At the r²SCAN level, Ca2NbO4 (space group Pbam) shows an enthalpy of formation of -3.1 eV/atom.
At the r²SCAN level, Ni2Cu8Al (space group I4/mmm) shows an enthalpy of formation of -0.1 eV/atom.
At the r²SCAN level, Li2LuYFe2H12 (space group No. 122) shows an enthalpy of formation of -0.5 eV/atom.
At the r²SCAN level, HoRh4B4 (space group No. 137) shows an enthalpy of formation of -0.6 eV/atom.